[r²SCAN+rVV10] Au1 Sb4 Te7 (P-3m1, No. 164): occupation n_5d per Au atom = 9.7, gold 5d band centre (filled states only, Fermi level at zero) = -4.33 eV, occupation n_5s per Sb atom = 1.9, antimony 5s band centre (filled states only, Fermi level at zero) = -9.22 eV, occupation n_5p per Sb atom = 2.8, occupation n_5s per Te atom = 1.9
[r2SCAN meta-GGA] Sr3Ag4Sn4 (Immm): occupation n_4d per Ag atom = 9.8, silver 4d band centre (filled states only, Fermi level at zero) = -4.69 eV, occupation n_5s per Sn atom = 1.6, tin 5s band centre (filled states only, Fermi level at zero) = -7.10 eV, occupation n_5p per Sn atom = 3.5, tin 5p band centre (filled states only, Fermi level at zero) = -1.79 eV
[r2SCAN meta-GGA] HfZr2TaN4 (hafnium zirconium tantalum nitride) (P2/m, No. 10): occupation n_5d per Hf atom = 2.3, hafnium 5d band centre (filled states only, Fermi level at zero) = -5.02 eV, occupation n_4d per Zr atom = 2.5, zirconium 4d band centre (filled states only, Fermi level at zero) = -4.30 eV, occupation n_5d per Ta atom = 3.3, tantalum 5d band centre (filled states only, Fermi level at zero) = -4.50 eV
[r2SCAN meta-GGA] La2IrGa8 (P4/mmm): occupation n_5d per La atom = 2.6, lanthanum 5d band centre (filled states only, Fermi level at zero) = -2.64 eV, occupation n_4f per La atom = 0.2, lanthanum 4f band centre (filled states only, Fermi level at zero) = -1.47 eV, occupation n_5d per Ir atom = 8.0, iridium 5d band centre (filled states only, Fermi level at zero) = -3.14 eV
[r2SCAN meta-GGA] Rh5Si3 (rhodium silicide) (Pbam, No. 55): occupation n_4d per Rh atom = 8.4, rhodium 4d band centre (filled states only, Fermi level at zero) = -3.19 eV, occupation n_3p per Si atom = 2.6, silicon 3p band centre (filled states only, Fermi level at zero) = -4.85 eV
[r2SCAN meta-GGA] zinc-blende beryllium sulphide: occupation n_3p per S atom = 4.5, occupied S 3p band centre relative to the VBM = -2.73 eV
[r2SCAN meta-GGA] Rh2MnIn intermetallic (Fm-3m, No. 225): occupation n_5p per In atom = 2.2, indium 5p band centre (filled states only, Fermi level at zero) = -3.55 eV
[r2SCAN meta-GGA] IrPtSi2 (Pmc21): occupation n_5d per Ir atom = 8.1, iridium 5d band centre (filled states only, Fermi level at zero) = -3.84 eV, occupation n_5d per Pt atom = 8.9, platinum 5d band centre (filled states only, Fermi level at zero) = -4.77 eV, occupation n_3p per Si atom = 2.7, silicon 3p band centre (filled states only, Fermi level at zero) = -4.93 eV